Q: What does r2SCAN on HSE06 geometries give for Ir on Si's site in α-quartz SiO2 [P3221] (charge -1, spin 1, about C2 symmetry, nucleus: Si with 4 O at 1.60 to 1.63 Å, 3.03 Å from the atom with the most spin, mean of 2 alike)?
A: The spin-up minus spin-down electron count in the atom's Voronoi cell is 0.003 electrons.

Task: estimate the DD-PBE0 on HSE06 geometries result for vanadium (V, which isn't a vacancy) on Al's site in alpha-Al2O3 [R-3c] (charge -1, spin 3/2, about C3 symmetry, nucleus: Al with 6 O at 1.86 to 1.99 Å, 3.51 Å from the atom with the most spin, mean of 3 alike) (remark: the isotropic part lacks core polarization).
Answer: isotropic component of the aluminum-27 hyperfine interaction 3.79 MHz and ²⁷Al anisotropic hyperfine constant b (A∥ = a + 2b) 0.60 MHz

Q: What does r2SCAN on rescaled PBEsol geometries give for a freestanding 2.2 nm (111) film of cubic nickel [Fm-3m, #225] (11-layer slab) (remark: this method missed its lab check on elements' work functions)?
A: The work function Φ is 4.86 eV.

Q: What does optB86b-vdW on r2SCAN geometries give for osmium diffusion via vacancies in cubic tantalum(IV) carbide [Fm-3m, #225] (substitutional on the Ta site, paired with V_Ta) (remark: not checked against measurements; activation energies built on it missed their lab check)?
A: The migration barrier in all three dimensions is 4.79 eV and the highest saddle-point energy for solute jumps, relative to the most stable solute–vacancy pair is 3.24 eV.

Q: What does r2SCAN + harmonic transition-state theory give for B migration by the interstitial mechanism in ScAl [Pm-3m] (under 1 bar each of B2H6 and H2, as if the solution stayed dilute and no compound formed) (remark: not checked against measurements; the whole cell distorts at a saddle, so it may depend much on the cell's size; beyond the dilute limit, so only a formal value)?
A: The log10 P (permeability in atoms/m/s, T = 400 °C) is 15.6 and the log10 P (permeability in atoms/m/s, T = 800 °C) is 20.2.

Task: estimate the r2SCAN+rVV10 result for (001)-oriented polar orthorhombic Hf0.5Zr0.5O2 (space group Pca2_1) between short-circuited (110)-oriented molybdenum electrodes (8 cation planes thick, ordered alloy, bcc Mo strained to fit the film, abrupt single-domain model, polarization counted from cubic fluorite, with La in place of all the outermost cations and 1/2 O removed for each outermost cation at its top interface, at the bottom electrode) (remark: this method missed its lab check; includes any change in the interface's bonding).
Answer: ferroelectric modulation of the electron barrier height (polarisation away from minus towards the electrode) 0.08 eV and effective screening length of the electrodes 0.007 Å

Task: estimate the RPBE result for substitutional Cu on an W site at the coincidence interface between tetragonal WSi2(110) and Si-terminated cubic 3C-SiC(111) (solute coverage 1 atom per 0.71 nm², 4:9 coincidence cell, 0.2° rotation, SiC strained -1.7% and -2.5%) (remark: not checked against measurements; an idealized interface, with no sites tried inside the SiC).
Answer: min E_seg vs. substitutional solute in bulk WSi2 (E_seg < 0: segregation favored) -1.62 eV

Q: What does HISS + transition-state theory with r2SCAN prefactors give for hydrogen interstitial defect in amorphous In-Sn-Zn oxide of metal composition In:Sn:Zn = 4:1:1 (mean of the values at the individual sites) (remark: a learned potential made the glass; not checked against measurements)?
A: The log10 of the intersite proton jump rate in Hz at 100 °C, lowest-barrier hop between O sites, charge state +1 is 5.6 and the log10 of the intersite proton jump rate in Hz at 250 °C, lowest-barrier hop between O sites, charge state +1 is 7.7.